Calculated properties

crystal, symmetry, method, result
Co3 Ti2 V1, No. 164, DFT (r2SCAN), V/N 13 Å³ per atom
Ag1 Bi1 Br5 Na1, No. 15, r2SCAN+rVV10, Ag 4d electron count per atom (filled states) 9.9; centroid of the occupied Ag 4d PDOS (E_VBM = 0) -1.88 eV; Bi 6s electron count per atom (filled states) 2.0; centroid of the occupied Bi 6s PDOS (E_VBM = 0) -9.70 eV; Bi 6p electron count per atom (filled states) 2.0; Br 4p electron count per atom (filled states) 5.5
O4 V2 Zn1, No. 8, r2SCAN+U, average volume of zinc atoms by Bader partitioning 9.6 Å3; average volume of vanadium atoms by Bader partitioning 8.3 Å3; average volume of oxygen atoms by Bader partitioning 12.2 Å3
Ba1 O4 Pt2, No. 88, DFT (r2SCAN), electric field gradient V_zz at Ba 6.23 ×10²¹ V/m²; quadrupole asymmetry parameter for barium 0.00; size of the Ba NMR quadrupolar coupling C_Q 35.6 MHz; highest ν_NQR(Ba) 17.8 MHz; electric field gradient V_zz at O 8.33 ×10²¹ V/m²; quadrupole asymmetry parameter for oxygen 0.27